strontium iron arsenide(101) surface (I4/mmm, No. 139), d_slab = 11.3 Å | r2SCAN (remark: doubtful) | work function 4.36 eV
Fe2Ni3 (C2/m), (100) surface, 3.6 Å film | LDA | work function 4.62 eV